DFT results

Calculations on Al_In-H complex near the a-HfO$_2$/a-In$_3$GaZn$_2$O$_8$ interface (3.3 Å deep in a-In$_3$GaZn$_2$O$_8$, measured from interface 1) with r2SCAN (remark: one site in one model; one charge is only metastable; the glass itself may hold the carrier; includes a wider rearrangement of the stack; its depth differs with its charge; the same calculation in HSE06 missed its lab check) yield a trap energy E$_T$ − E$_V$ for the +3/+1 transition, with respect to the a-In$_3$GaZn$_2$O$_8$ valence band of -0.34 eV.